{"formula": "AlN", "sg": "F-43m", "case": "Ge substituting for N, 1 in 16", "xc": "PBEsol", "M_tot per cell [μ_B]": 0.999, "max. atomic spin moment ms [μ_B]": 0.283}
{"formula": "tetragonal lead titanate", "sg": "P4mm", "case": "substitutional In impurity at the Pb site, 25% In", "xc": "r2SCAN", "M_tot per cell [μ_B]": 1, "max. atomic spin moment ms [μ_B]": 0.424}
{"formula": "KLaTi2O6", "sg": "Amm2", "case": "P substituting for O (site 1 of 3), 8.33% P", "xc": "B3LYP", "remark": "doubtful", "M_tot per cell [μ_B]": 0.500, "max. atomic spin moment ms [μ_B]": 0.186}
{"formula": "ordered ZnSn0.5Ge0.5O3", "sg": "R3", "case": "substitutional Au impurity at the Zn site (3-fold site), 1 in 8", "xc": "LDA", "M_tot per cell [μ_B]": 1, "max. atomic spin moment ms [μ_B]": 0.491}
{"formula": "orthorhombic MgSiN2", "sg": "Pna21", "case": "neutral Si vacancy, 32-atom cell", "xc": "LDA", "M_tot per cell [μ_B]": 3.999, "max. atomic spin moment ms [μ_B]": 0.797}
{"formula": "Ga4PN3", "sg": "P-43m", "case": "substitutional Si impurity at the N site, 1 in 12", "xc": "PBE", "remark": "doubtful: the moment doesn't fit the electron count, so bands are partly filled on this k-mesh", "M_tot per cell [μ_B]": 0.625, "max. atomic spin moment ms [μ_B]": 0.107}
{"formula": "ordered Mg0.25Cd0.25Zn0.5O", "sg": "R3m", "case": "substitutional P impurity at the O site (next to 3 Cd and 1 Zn), 6.25% P", "xc": "PBE+D3", "remark": "doubtful", "M_tot per cell [μ_B]": 0.338, "max. atomic spin moment ms [μ_B]": 0.176}
{"formula": "In4AsN3", "sg": "P-43m", "case": "substitutional Sn impurity at the N site, 1 in 12", "xc": "PBE", "remark": "doubtful: the moment doesn't fit the electron count, so bands are partly filled on this k-mesh", "M_tot per cell [μ_B]": 0.556, "max. atomic spin moment ms [μ_B]": 0.093}
{"formula": "Ti3SrBa2O9", "sg": "P4mm", "case": "substitutional Cl impurity at the O site (site 6 of 6), 11.1% Cl", "xc": "r2SCAN", "remark": "doubtful", "M_tot per cell [μ_B]": 0.944, "max. atomic spin moment ms [μ_B]": 0.350}
{"formula": "ordered Ge0.25Si0.75O2", "sg": "Cmmm", "case": "neutral missing Si atom (site 2 of 2), 24-atom cell", "xc": "LDA", "remark": "doubtful: the moment doesn't fit the electron count, so bands are partly filled on this k-mesh", "M_tot per cell [μ_B]": 3.079, "max. atomic spin moment ms [μ_B]": 0.430}
{"formula": "ordered Ge0.5Si0.5O2", "sg": "C2221", "case": "substitutional Fe impurity at the Si site, 1 in 4", "xc": "PBEsol", "M_tot per cell [μ_B]": 3.999, "max. atomic spin moment ms [μ_B]": 3.028}
{"formula": "willemite-II silicon nitride", "case": "substitutional Se impurity at the N site, 1 in 16", "xc": "PBEsol+D3(BJ)", "remark": "doubtful", "M_tot per cell [μ_B]": 0.125, "max. atomic spin moment ms [μ_B]": 0.006}
{"formula": "Li6F5Cl", "sg": "P2/m", "case": "substitutional S impurity at the F site (site 2 of 3), 1 in 10", "xc": "LDA", "remark": "doubtful", "M_tot per cell [μ_B]": 0.000, "max. atomic spin moment ms [μ_B]": 0.000}
{"formula": "Zr3GeO8", "sg": "I-42m", "case": "neutral missing Zr atom (8-fold site), 24-atom cell", "xc": "LDA", "M_tot per cell [μ_B]": 0.000, "max. atomic spin moment ms [μ_B]": 0.000}
{"formula": "GeSi2N4", "sg": "Pm", "case": "neutral missing N atom (site 3 of 8), 28-atom cell", "xc": "HSE06", "remark": "doubtful", "M_tot per cell [μ_B]": 0.000, "max. atomic spin moment ms [μ_B]": 0.000}
{"formula": "Ge3Si3N8", "sg": "P-6", "case": "neutral N-on-Ge antisite, 28-atom cell", "xc": "WC", "M_tot per cell [μ_B]": 1, "max. atomic spin moment ms [μ_B]": 0.377}
{"formula": "yttrium indium oxide", "sg": "R32", "case": "neutral missing In atom, 30-atom cell", "xc": "PBEsol", "M_tot per cell [μ_B]": 2.999, "max. atomic spin moment ms [μ_B]": 0.455}
{"formula": "hafnium carbide", "sg": "P63mc", "case": "substitutional N impurity at the C site (4-fold site), 1 in 16", "xc": "HSE06", "remark": "doubtful", "M_tot per cell [μ_B]": 0.500, "max. atomic spin moment ms [μ_B]": 0.041}
{"formula": "B2NP", "sg": "P3m1", "case": "neutral P-on-B antisite (4-fold site), 36-atom cell", "xc": "PBE0", "remark": "doubtful", "M_tot per cell [μ_B]": 0.500, "max. atomic spin moment ms [μ_B]": 0.058}
{"formula": "ordered Hf0.75Ti0.25O2", "sg": "Fmm2", "case": "substitutional Ta impurity at the Hf site (8-fold site), 1 in 6", "xc": "PW91", "remark": "doubtful", "M_tot per cell [μ_B]": 1}
{"formula": "ordered SnS1.5Se0.5", "sg": "P3m1", "case": "substitutional P impurity at the S site (site 3 of 3), 1 in 12", "xc": "LDA", "remark": "doubtful: the moment doesn't fit the electron count, so bands are partly filled on this k-mesh", "M_tot per cell [μ_B]": 0.562, "max. atomic spin moment ms [μ_B]": 0.253}
{"formula": "In2GaAlO6", "sg": "P-6m2", "case": "Zn substituting for Ga, 1 in 4", "xc": "r2SCAN", "M_tot per cell [μ_B]": 1, "max. atomic spin moment ms [μ_B]": 0.171}
{"formula": "indium arsenide", "sg": "P3m1", "case": "neutral As-on-In antisite, 36-atom cell", "xc": "PBEsol", "remark": "doubtful", "M_tot per cell [μ_B]": 0.246, "max. atomic spin moment ms [μ_B]": 0.021}
{"formula": "MoSSe", "sg": "P-6m2", "case": "neutral S-on-Mo antisite (next to 6 Se), 24-atom cell", "xc": "PBE+D3(BJ)", "remark": "doubtful: the moment doesn't fit the electron count, so bands are partly filled on this k-mesh", "M_tot per cell [μ_B]": 0.619, "max. atomic spin moment ms [μ_B]": 0.140}
{"formula": "ilmenite-type zinc metagermanate", "case": "substitutional Ga impurity at the Ge site, 1 in 8", "xc": "PBE", "remark": "doubtful", "M_tot per cell [μ_B]": 1}
{"formula": "AlGa2ScO6", "sg": "R3", "case": "neutral missing Al atom, 40-atom cell", "xc": "PBE", "M_tot per cell [μ_B]": 3, "max. atomic spin moment ms [μ_B]": 0.271}
{"formula": "LiAuS", "sg": "Fddd", "case": "neutral Au vacancy, 24-atom cell", "xc": "PBE", "remark": "doubtful", "M_tot per cell [μ_B]": 0.493, "max. atomic spin moment ms [μ_B]": 0.076}
{"formula": "Pb3SeTe2", "sg": "P-3m1", "case": "neutral Pb-on-Te antisite, 24-atom cell", "xc": "LDA", "M_tot per cell [μ_B]": 0.000, "max. atomic spin moment ms [μ_B]": 0.000}
{"formula": "Sn3HfO8", "sg": "P2/m", "case": "substitutional N impurity at the O site (site 3 of 4), 6.25% N", "xc": "LDA", "M_tot per cell [μ_B]": 0.999, "max. atomic spin moment ms [μ_B]": 0.575}
{"formula": "aluminum monoxycarbide", "sg": "Ima2", "case": "substitutional As impurity at the O site (site 2 of 2), 1 in 8", "xc": "r2SCAN", "remark": "doubtful", "M_tot per cell [μ_B]": 0.000, "max. atomic spin moment ms [μ_B]": 0.000}
{"formula": "hexagonal graphite (carbon)", "case": "neutral single vacancy (site 2 of 2), 36-atom cell", "xc": "SCC-DFTB+LJ (tight binding)", "remark": "doubtful: the moment doesn't fit the electron count, so bands are partly filled on this k-mesh", "M_tot per cell [μ_B]": 1.667, "max. atomic spin moment ms [μ_B]": 0.389}
{"formula": "ordered Mg0.5Zn0.5O", "sg": "Amm2", "case": "substitutional N impurity at the O site (next to 2 Mg and 3 Zn), under -0.5% of biaxial strain in the (10-10) plane, 1 in 16", "xc": "WC", "remark": "doubtful", "M_tot per cell [μ_B]": 0.279, "max. atomic spin moment ms [μ_B]": 0.090}